* CaNiZn2 (No. 63): DFT-r2SCAN spectral width of the hyperbolic region 0.00 eV, CIELAB chroma 4, L* value 82, CIE a* 1, color coordinate b* 4, minimum plasma energy over polarizations 3.05 eV
* GeSb4Te4 (No. 164): r2SCAN+rVV10 spectral width of the hyperbolic region 0.00 eV, CIELAB chroma 3, L* value 89, CIE a* 0.00, color coordinate b* -3, solar absorptivity of a planar surface 29 %
* LuOs2Si2 (No. 139): DFT-r2SCAN spectral width of the hyperbolic region 0.00 eV, CIELAB chroma 3, L* value 67, CIE a* 3, color coordinate b* 1, minimum plasma energy over polarizations 4.48 eV
* Pt3Bi4Te2 (P31m): DFT-r2SCAN spectral width of the hyperbolic region 0.00 eV, CIELAB chroma 3, L* value 81, CIE a* -1, color coordinate b* -3, minimum plasma energy over polarizations 4.40 eV
* TiReTc (No. 156): DFT-r2SCAN spectral width of the hyperbolic region 0.00 eV, CIELAB chroma 2, L* value 83, CIE a* 0.00, color coordinate b* 2, minimum plasma energy over polarizations 4.41 eV
* NbSiP (P4/nmm): DFT-r2SCAN spectral width of the hyperbolic region 0.00 eV, CIELAB chroma 4, L* value 75, CIE a* 2, color coordinate b* -3, minimum plasma energy over polarizations 2.63 eV
* Li2Mg4Hf9N14 (No. 166): r2SCAN+rVV10 spectral width of the hyperbolic region 0.00 eV, CIELAB chroma 24, L* value 65, CIE a* 8, color coordinate b* 23, minimum plasma energy over polarizations 0.05 eV
* BaIr2P2 (No. 139): r2SCAN+rVV10 spectral width of the hyperbolic region 0.00 eV, CIELAB chroma 7, L* value 68, CIE a* 0.00, color coordinate b* 6, minimum plasma energy over polarizations 4.20 eV